DFT results

We ran r2SCAN+D3(BJ) on HfSn4S6Se4 (space group P3m1) (+1.5% biaxial strain in the (0001) plane) and found that its lattice constant a is 3.768 Å, its c-axis length is 29.91 Å, its crystallographic density D$_x$ is 5.246 g/cm^3, its mean distance to the closest neighbouring atom is 2.627 Å, its distance from selenium to the closest atom in its first coordination shell is 2.670 Å and its longest Se–X distance (X = first-shell neighbor) is 2.691 Å.